compound, case, theory, remark, result
"F/NH-terminated amorphous Si3N4 (4.3 F nm⁻², 4.3 NH nm⁻²)", "reaction N-H* + HfCl4 → N-HfCl3* + HCl, 10 Pa gas pressure, 1.16 nm² cell", transition-state theory on rev-vdW-DF2//r2SCAN+rVV10, this method missed its lab check on sticking probabilities; its edge-sharing tetrahedra may be unusually reactive; one patch of a glass that a learned potential made; the slab has a lower form; with estimated vibrations, "log₁₀ of the net reaction rate per surface site (s⁻¹) at 150 °C, side reactions ignored -3.1; log₁₀ of the net reaction rate per surface site (s⁻¹) at 250 °C, side reactions ignored -2.5; log₁₀ of the net reaction rate per surface site (s⁻¹) at 350 °C, side reactions ignored -2.1; log₁₀ of the net reaction rate per surface site (s⁻¹) at 450 °C, side reactions ignored -1.7"
amorphous HfO2 with 6.7 OH/nm², "reaction [C4H4N]* + HfCp(NMe2)3 → NMe2* + [C4H4N]Hf(C5H5)(NMe2)2 (HfCp(NMe2)3 = (cyclopentadienyl)tris(dimethylamido)hafnium) at a full inhibitor layer of pyrrole (bound by pyrrole + OH* → C4H4N* + H2O; 3.3 per nm²), less one molecule per cell,, 10 Pa gas pressure, 1.19 nm² cell", transition-state theory on optB88-vdW//r2SCAN+rVV10, "not checked against measurements; from a constrained structure, not a true saddle; one patch of a glass that a learned potential made; with estimated vibrations", "log₁₀ of the net reaction rate per surface site (s⁻¹) at 150 °C, side reactions ignored -5.3; log₁₀ of the net reaction rate per surface site (s⁻¹) at 250 °C, side reactions ignored -2.7; log₁₀ of the net reaction rate per surface site (s⁻¹) at 350 °C, side reactions ignored -2.9"
amorphous SiO2 with 4.1 OH/nm², "reaction O-[C4H12NSi]* + Hf(NMe2)4 → O-Hf(NMe2)3* + [C4H12NSi]NMe2 (Hf(NMe2)4 = tetrakis(dimethylamido)hafnium) at a full inhibitor layer of bis(dimethylamino)dimethylsilane (bound by SiMe2(NMe2)2 + H* → SiC4H12N* + C2H7N; 2.1 per nm²), 10 Pa gas pressure, 1.45 nm² cell", transition-state theory on ωB97M-V//r2SCAN+rVV10, not checked against measurements; one patch of a glass that a learned potential made; the slab has a lower form; with estimated vibrations, "log₁₀ of the net reaction rate per surface site (s⁻¹) at 150 °C, side reactions ignored -15.7; log₁₀ of the net reaction rate per surface site (s⁻¹) at 250 °C, side reactions ignored -13.5; log₁₀ of the net reaction rate per surface site (s⁻¹) at 350 °C, side reactions ignored -11.9"
bare Cu(111), "reaction SiMe3(NHSiMe3) → C6H18NSi2* + H* (by C-H scission; SiMe3(NHSiMe3) = hexamethyldisilazane), 0.88 nm² cell, gas at 10 Pa", transition-state theory on rev-vdW-DF2//r2SCAN+rVV10, this method missed its lab check on sticking probabilities; assumes that the H is carried off; crowded by its periodic images, "log₁₀ of the net reaction rate per surface site (s⁻¹) at 150 °C, side reactions ignored -8.2; log₁₀ of the net reaction rate per surface site (s⁻¹) at 250 °C, side reactions ignored -6.8; log₁₀ of the net reaction rate per surface site (s⁻¹) at 350 °C, side reactions ignored -5.8; log₁₀ of the net reaction rate per surface site (s⁻¹) at 450 °C, side reactions ignored -5.1"
clean Co(0001), "reaction BuPO3H2 → C4H10O3P* + H* (by C-H scission; BuPO3H2 = butylphosphonic acid), 10 Pa gas pressure, 1.47 nm² cell", transition-state theory on optB88-vdW//r2SCAN+rVV10, r2SCAN+rVV10 missed its lab check on sticking probabilities; assumes that the H is carried off; with estimated vibrations, "log₁₀ of the net reaction rate per surface site (s⁻¹) at 150 °C, side reactions ignored 3.0; log₁₀ of the net reaction rate per surface site (s⁻¹) at 250 °C, side reactions ignored 2.8; log₁₀ of the net reaction rate per surface site (s⁻¹) at 350 °C, side reactions ignored 2.0; log₁₀ of the net reaction rate per surface site (s⁻¹) at 450 °C, side reactions ignored 1.5"
clean Ru(0001), "reaction HfCp2Cl2 → C10H9Cl2Hf* + H* (by C-H scission; HfCp2Cl2 = dichlorobis(cyclopentadienyl)hafnium) at a full inhibitor layer of butanethiol (bound by BuSH → C4H9S* + ½ H2; 5.7 per nm²), less one molecule per cell,, 10 Pa gas pressure, 1.57 nm² cell", transition-state theory on r2SCAN+rVV10, not checked against measurements; an unconfirmed saddle; assumes that the H is carried off; with estimated vibrations, "log₁₀ of the net reaction rate per surface site (s⁻¹) at 150 °C, side reactions ignored -10.4; log₁₀ of the net reaction rate per surface site (s⁻¹) at 250 °C, side reactions ignored -8.7; log₁₀ of the net reaction rate per surface site (s⁻¹) at 350 °C, side reactions ignored -7.6"
amorphous Al2O3 with 7.2 OH/nm², "reaction RuCp2 → Ru(C5H5)* + C5H5* (RuCp2 = bis(cyclopentadienyl)ruthenium), 10 Pa gas pressure, 1.11 nm² cell", transition-state theory on HSE06-D3(BJ)//r2SCAN+rVV10, "r2SCAN+rVV10 missed its lab check on sticking probabilities; a higher saddle may lie on the way; one patch of a glass that a learned potential made; the product can fall back, so it assumes a further step that takes 1 s; the saddle covers only part of the step; the saddle may be that of another motion; the slab has a lower form; with estimated vibrations", "log₁₀ of the net reaction rate per surface site (s⁻¹) at 150 °C, side reactions ignored -37.1; log₁₀ of the net reaction rate per surface site (s⁻¹) at 250 °C, side reactions ignored -32.6; log₁₀ of the net reaction rate per surface site (s⁻¹) at 350 °C, side reactions ignored -29.6; log₁₀ of the net reaction rate per surface site (s⁻¹) at 450 °C, side reactions ignored -27.4"
clean Pt(111), "reaction Ru(tmm)(CO)3 → C7H5O3Ru* + H* (by C-H scission; Ru(tmm)(CO)3 = tricarbonyl(trimethylenemethane)ruthenium), 10 Pa gas pressure, 1.07 nm² cell", transition-state theory on r2SCAN+rVV10, this method missed its lab check on sticking probabilities; assumes that the H is carried off; its electronic state is in doubt; the adsorbed molecule has a nearly broken bond; with estimated vibrations, "log₁₀ of the net reaction rate per surface site (s⁻¹) at 150 °C, side reactions ignored 3.0; log₁₀ of the net reaction rate per surface site (s⁻¹) at 250 °C, side reactions ignored 4.1; log₁₀ of the net reaction rate per surface site (s⁻¹) at 350 °C, side reactions ignored 4.1; log₁₀ of the net reaction rate per surface site (s⁻¹) at 450 °C, side reactions ignored 4.1"
clean W(110), "reaction [S]* + Ta(NtBu)(NMe2)3 → NMe2* + [S]Ta(NtBu)(NMe2)2 (Ta(NtBu)(NMe2)3 = (tert-butylimido)tris(dimethylamido)tantalum) at a full inhibitor layer of butanethiol (bound by BuSH → C4H9* + S* + ½ H2; 2.7 per nm²), less one molecule per cell,, 10 Pa gas pressure, 1.48 nm² cell", transition-state theory on rev-vdW-DF2//r2SCAN+rVV10, not checked against measurements; with estimated vibrations, "log₁₀ of the net reaction rate per surface site (s⁻¹) at 150 °C, side reactions ignored -29.0; log₁₀ of the net reaction rate per surface site (s⁻¹) at 250 °C, side reactions ignored -23.1; log₁₀ of the net reaction rate per surface site (s⁻¹) at 350 °C, side reactions ignored -19.1"
hydroxylated monoclinic ZrO2 (-111) surface with a bridging OH density of 4.5 nm⁻², "reaction [C4H9S]* + HfCl4 → Cl* + [C4H9S]HfCl3 at a full inhibitor layer of butanethiol (bound by BuSH + OH* → C4H9S* + H2O; 3.0 per nm²), 10 Pa gas pressure, 1.33 nm² cell", transition-state theory on HSE06-D3(BJ)//r2SCAN+rVV10, "not checked against measurements; no saddle was found; the adsorbed product is only the whole precursor, with a bridging ligand; the products lie above the transition state; with estimated vibrations", "log₁₀ of the net reaction rate per surface site (s⁻¹) at 150 °C, side reactions ignored -25.2; log₁₀ of the net reaction rate per surface site (s⁻¹) at 250 °C, side reactions ignored -16.6; log₁₀ of the net reaction rate per surface site (s⁻¹) at 350 °C, side reactions ignored -10.8"
clean Mo(110), "reaction [C5H7O2]* + Ru(tmm)(CO)3 → [C5H7O2]Ru(tmm)(CO)2* + CO (Ru(tmm)(CO)3 = tricarbonyl(trimethylenemethane)ruthenium) at a full inhibitor layer of acetylacetone (enol) (bound by Hacac → C5H7O2* + ½ H2; 3.3 per nm²), less one molecule per cell,, 10 Pa gas pressure, 1.54 nm² cell", transition-state theory on rev-vdW-DF2//r2SCAN+rVV10, "not checked against measurements; from a constrained structure, not a true saddle; the constraint may raise the top; with estimated vibrations", "log₁₀ of the net reaction rate per surface site (s⁻¹) at 150 °C, side reactions ignored -10.8; log₁₀ of the net reaction rate per surface site (s⁻¹) at 250 °C, side reactions ignored -9.3; log₁₀ of the net reaction rate per surface site (s⁻¹) at 350 °C, side reactions ignored -8.3"
amorphous TiO2 with 4.1 OH/nm², "reaction O-H* + Ru(chd)(CO)3 → O-Ru(CO)3(chd·H)* (Ru(chd)(CO)3 = tricarbonyl(1,3-cyclohexadiene)ruthenium), 10 Pa gas pressure, 1.46 nm² cell", transition-state theory on optB88-vdW//r2SCAN+rVV10, "r2SCAN+rVV10 missed its lab check on sticking probabilities; one patch of a glass that a learned potential made; the product can fall back, so it assumes a further step that takes 1 s", "log₁₀ of the net reaction rate per surface site (s⁻¹) at 150 °C, side reactions ignored -2.8; log₁₀ of the net reaction rate per surface site (s⁻¹) at 250 °C, side reactions ignored -5.2; log₁₀ of the net reaction rate per surface site (s⁻¹) at 350 °C, side reactions ignored -6.9; log₁₀ of the net reaction rate per surface site (s⁻¹) at 450 °C, side reactions ignored -8.1"